compound, system, method, remark, activation barrier (from the adsorbed state) [eV], transition-state energy (relative to the separated reactants) [eV], "overall barrier (largest rise from any state to a later one, desorption included) [eV]"
α-cristobalite SiO2(101) at a single-silanol coverage of 4.9 groups/nm², "etch step (*O)3SiCl + HF(g) + H2O(g) → (*O)3SiF + HCl(g) + H2O(g) (HF replacing Cl, with H2O as the proton's relay), cell area 1.63 nm²", HSE06-D3(BJ)//r2SCAN+rVV10 with a ωB97M-V cluster correction, r2SCAN+rVV10 missed its lab check on barriers, 1.10, -0.07, 1.10